Computed values

LAK on r²SCAN geometries predicts that an In atom (bonded to 5 O; 2.96 Å from the defect) at interstitial H (charge +1; as a hydroxyl; nearest metals In at 2.6 Å, In at 2.6 Å, In at 3.0 Å, Ga at 3.0 Å and Zn at 3.3 Å) in low-density non-crystalline InGaZnO4 (mass density 4.75 g/cm³) (remark: such values missed their lab check, which had only other elements; a learned potential made the glass) has a ¹¹⁵In nuclear quadrupole coupling constant (C_Q) of 252 MHz.